First-principles data

formula  space group  system  method  remark  distance between the Al-N neighbours that the load stretches most (at 0% tensile strain) [Å]  distance between the Al-N neighbours that the load stretches most (at 1% tensile strain) [Å]  distance between the Al-N neighbours that the load stretches most (at 2.5% tensile strain) [Å]  distance between the Al-N neighbours that the load stretches most (at 5% tensile strain) [Å]  distance between the Al-N neighbours that the load stretches most (at 7.5% tensile strain) [Å]  distance between the Al-N neighbours that the load stretches most (at 10% tensile strain) [Å]
AlN  P63mc  ordered alloy with Sn on 1 of 8 Al sites, wurtzite structure, neutral Al7SnN8 supercell, space group Cm, uniaxial tension along [0001], all other stress components relaxed  r²SCAN  the cell distorts with no load, and only one orientation of that was followed  1.948  1.962  1.987  2.036  2.100  2.198